Computed values

Within PBEsol+SOC, TiRh₂ [P2/m] is found to have an electronic density of states near the Fermi level (within about 0.4 eV) of 0.714 states/eV per atom.